* TlGa2AlAs4 in I-42m, #121: GFN1-xTB (tight binding) compression modulus 49 GPa
* CdSc3O in Pm-3m, #221: BLYP Hill-averaged Poisson ratio 0.221, longitudinal sound speed in the polycrystalline material 6.005 km/s, isotropic aggregate VS 3.596 km/s, Debye temperature derived from elastic moduli 450.9 K
* GeSi7 in P-43m, #215, +2.4% [111] uniaxial strain, lateral dimensions fixed: LDA computed E_gap 0.2 eV
* Ti3MnFe2 in P4/mmm, #123, P = 8 GPa: MGGAC net spin moment 0.1 μ_B/atom
* Ga2PSb in Cm, #8: HSE06 mean Sb–neighbor distance (4 nearest neighbors) 2.615 Å
* BaSrY4O8 in F-43m, #216: WC hole effective mass (harmonic mean over directions) 1.536 m_0, maximum zone-centre phonon frequency ω_max of the modelled cell 561.9 cm^-1
* BeZn7S5Se3 in P3m1, #156: r2SCAN formation energy -0.9 eV atom⁻¹
* Mn3FeNi2 in P4/mmm, #123: MEAM (force field) V/N 12 Å^3/atom
* Pb2Sn2SeTe3 in R3m, #160, under biaxial strain of +1% in the (0001) plane, other dimensions fixed: PBEsol0 computed lowest direct band-gap energy E_dir 1.100 eV, strain energy 2.080 meV/atom, ⟨σ∥⟩ (tension positive) 1.030 GPa
* YAgSe2 in C2, #5: r2SCAN hole effective mass (harmonic mean over directions) 0.519 m_0
* Pt2Ge in P63/mmc: SevenNet-l3i5 (machine-learned potential) (remark: doubtful: it relaxed to a cell whose proportions differ from the given one's by over 8%; without LO-TO splitting) highest optical phonon frequency at Γ 202 cm^-1
* Ti2GaO in R3m: MACE-MPA-0 (machine-learned potential) formation energy -1.5 eV atom⁻¹